Computed values

According to r2SCAN+U, tetragonal BaMn4O8 [No. 87] has an average Bader charge of Ba of 1.60 e, an average Bader charge of Mn of 1.92 e and an average Bader charge of O of -1.16 e. According to r²SCAN, Ta2Ru3Rh3 [Pmmm] has a position of the reflectivity dip of 680 nm and a R_min at the reflectivity dip of 55 %. At the r²SCAN level, hexagonal NdZnIn [No. 194] shows an average volume per atom of 24 Å³/atom. According to r²SCAN, monoclinic Bi2Ge3S6 [No. 12] has a ∂Eg/∂p of -134 meV/GPa, a calculated change in band gap per unit volumetric strain of 3.68 eV, a calculated volume deformation potential of the minimum direct band gap of 3.74 eV and a bulk modulus of 27.4 GPa. According to r²SCAN, monoclinic Mn2Rh3Pt4 [No. 12] has an elastic stiffness constant C46 of 2.9 GPa. At the r²SCAN level, cubic La12Ru6Bi [No. 204] shows a real relative permittivity (n² − k²) at 633 nm of -1.7 and an imaginary part of the dielectric function at 633 nm of 22. According to r²SCAN, cubic Laves phase ZrW2 has an EFG tensor eigenvalue Vzz for Zr of 0.00 ×10²¹ V/m², an EFG tensor eigenvalue Vzz for W of -12.0 ×10²¹ V/m² and an electric field gradient asymmetry η at the tungsten nucleus of 0.00. At the r2SCAN+rVV10 level, rhombohedral NaIn2PuBr6 [No. 146] shows a Pu spin moment magnitude (with SOC) of 4.62 μ_B and a total spin magnetic moment with spin-orbit coupling of 4.86 μB per formula unit.